DFT results

According to r²SCAN+SOC, a neutral Pb monovacancy in tetragonal Sc2Pd2Pb (P4/mbm, No. 127) (30-atom supercell, referenced to the pure elements) (remark: doubtful: it includes the strain energy of another functional's geometry) has a formation energy E_f of 2.13 eV.

According to r²SCAN+rVV10, monoclinic Y2Cu2Ga (C2/c, No. 15) has a density of electronic states g(E) within roughly 0.2 eV on either side of the Fermi level of 0.558 states/eV per atom.

According to rMS-RPBEl, an Ag-on-Ir substitution in hexagonal Mg3Ir3ZnGa2 (P-62m, No. 189) (1/9 substitution) (remark: doubtful: it includes the strain energy of another functional's geometry) has a ΔE_sub of 0.75 eV.

At the OFR2 level, a neutral Pt interstitial in hexagonal MgPt2Ga (P63/mmc, No. 194) (32-atom supercell, referenced to the pure elements) (remark: doubtful: it includes the strain energy of another functional's geometry) shows a formation energy E_f of -0.95 eV.

According to WC, a neutral O interstitial in HfMoAs (P31m) (27-atom cell) has a density of electronic states g(E) within roughly 0.4 eV on either side of the Fermi level of 0.411 states/eV per atom.

At the HSE06 level, a neutral Zn antisite on the Mg site (site 3 of 3) in monoclinic Mg3CdZn2S6 (Cm, No. 8) (36-atom supercell, referenced to the pure elements) (remark: doubtful: it includes the strain energy of another functional's geometry) shows a formation energy E_f of 1.21 eV.

According to BEEF-vdW, the (010) face of monoclinic KRuO3 (P21/c, No. 14) (film thickness 8.2 Å) (remark: doubtful) has a valence band maximum below the vacuum level of 4.52 eV.

According to r2SCAN, monoclinic YInI6 (C2, No. 5) (remark: doubtful) has a me* of 0.79 m_e.

At the r2SCAN level, a Pb-on-Ir substitution (site 4 of 4) in monoclinic BaIrO3 (C2/m, No. 12) (1/6 substitution) shows a unit cell dimension a of 10.10 Å, a cell parameter along the b axis of 5.800 Å, a unit-cell parameter c of 15.47 Å, a doped-site bond distance d_avg, averaged over the 6 nearest neighbours of 2.235 Å and a lattice volume change on a per-atom basis of 4.370 %.

According to HSEsol, CaCo2Si2 (I4/mmm) has a density of electronic states g(E) within roughly 0.2 eV on either side of the Fermi level of 0.238 states/eV per atom.

According to r2SCAN, Ba2ZnAsSb (P21/m) has an E_form of -1.09 eV/atom.

According to r²SCAN+D4, the (001) face of monoclinic Ga4SiO8 (C2/m, No. 12) (film thickness 15.1 Å) has an electron affinity (EA) of 5.10 eV.